DFT results

Calculations on SrS2 (112) on top of WSe2 (0001) with r2SCAN+rVV10 with HSE06 band edges yield a valence band offset of SrS2 with respect to WSe2 of 0.71 eV and a conduction band offset of SrS2 with respect to WSe2 of 1.67 eV. With r2SCAN+rVV10, we obtain for P63/mmc Ti2AlN(0001) on Fd-3m LaPt2(110) a work of separation W_sep of 3.91 J/m2, a minimum distance across the interface d_min of 2.40 Å and a Φ(Ti2AlN) − Φ(LaPt2) of 1.51 eV.